## Na3Lu5Au2O10 in R-3m
HSE06 results
calculated band gap Eg: 3.69 eV